First-principles data

[r²SCAN+D3(BJ)] Al1 As1 Ga1 P1 (space group P3m1), Si substitutional on Ga (SiGa) (next to 3 As and 1 P), 1-in-8 replacement (remark: doubtful): net magnetic moment of the simulation cell (spin only) = 0.001 μ_B, largest local magnetic moment (spin contribution) = 0.000 μ_B
[PW91] tetragonal LiInO2, Ni substitutional on Li (NiLi), 10% Ni doping, +1.2% biaxial strain in the (001) plane (remark: doubtful: the moment doesn't fit the electron count, so bands are partly filled on this k-mesh): net magnetic moment of the simulation cell (spin only) = 1.37 μ_B, largest local magnetic moment (spin contribution) = 1.278 μ_B
[r²SCAN+D3(BJ)] Hf2 S6 Sn1 (space group P-3m1), Br substitutional on S (BrS) (site 3 of 3), 1-in-24 replacement (remark: doubtful): net magnetic moment of the simulation cell (spin only) = 0.194 μ_B, largest local magnetic moment (spin contribution) = 0.030 μ_B
[LDA] H2 Mg2 O5 Si1 (space group Cm), neutral vacancy on the H sublattice (VH) (site 1 of 2), 40-atom supercell: net magnetic moment of the simulation cell (spin only) = 1 μ_B
[r2SCAN] Al1 Cu2 Ga1 O4 (space group P-3m1), Hg substitutional on Cu (HgCu), 1-in-8 replacement: net magnetic moment of the simulation cell (spin only) = 0.978 μ_B, largest local magnetic moment (spin contribution) = 0.155 μ_B
[PBEsol] cubic CeO2, F substitutional on O (FO), 1-in-16 replacement: net magnetic moment of the simulation cell (spin only) = 0.999 μ_B, largest local magnetic moment (spin contribution) = 0.135 μ_B
[PBEsol] Hf1 O8 Si3 (space group C2/m), N substitutional on O (NO) (site 2 of 3), 12.5% N-doped: net magnetic moment of the simulation cell (spin only) = 1 μ_B, largest local magnetic moment (spin contribution) = 0.510 μ_B
[PBEsol] Nb1 O4 Y1 (space group P21), neutral Cu interstitial (Cu_i), 24-atom supercell: net magnetic moment of the simulation cell (spin only) = 0.926 μ_B, largest local magnetic moment (spin contribution) = 0.158 μ_B
[PBEsol] In1 N5 Sc3 Y1 (space group Imm2), neutral vacancy on the Sc sublattice (VSc) (site 2 of 3), 30-atom supercell (remark: doubtful): net magnetic moment of the simulation cell (spin only) = 0.412 μ_B, largest local magnetic moment (spin contribution) = 0.054 μ_B
[PBEsol] Mg5ZnO6 (space group C2/m), neutral Mg vacancy (site 3 of 3), 24-atom cell: net magnetic moment of the simulation cell (spin only) = 1.999 μ_B, largest local magnetic moment (spin contribution) = 0.172 μ_B
[PBE+D3(BJ)] SnPtS2Se2 (space group P3m1), Al substituting for Sn, 1 in 4 (remark: doubtful): net magnetic moment of the simulation cell (spin only) = 0.441 μ_B, largest local magnetic moment (spin contribution) = 0.032 μ_B
[vdW-DF-cx] Al2 As5 Ga1 In2 (space group Cm), Si substitutional on As (SiAs) (next to 1 Al and 3 In), 1-in-15 replacement (remark: doubtful): net magnetic moment of the simulation cell (spin only) = 0.001 μ_B, largest local magnetic moment (spin contribution) = 0.000 μ_B